formula  symmetry  case  functional  remark  ΔH_f (E_F = E_VBM + E_g/2) [eV]
trigonal Li3HoSb2  P-3m1, #164  Sb self-interstitial (Sb_i), in the growth that favours it most  r²SCAN with HSE06 band edges  further charges may be stable  3.42
Ag3NbSe2S2  Cmm2  Pm on Ag's site, site 4c at 0.25 0.25 0.5, in the growth that favours it most  r²SCAN+rVV10 with HSE06 band edges  further charges may be stable  3.42
monoclinic Ag4P2S7  C2/c, #15  O incorporated on the S sublattice (O_S), site 4e at 0 -0.0 0.25, in the growth that favours it most  r²SCAN with HSE06 band edges  further charges may be stable  0.07
α-terbium(III) sulfide  -  H interstitial defect (H_i), in the growth that favours it most  r²SCAN with HSE06 band edges  -  0.75